Within DFT-LDA, tetragonal Pt2NiGa [P4/mmm] is found to have a net spin moment of 0.00 Bohr magnetons per atom.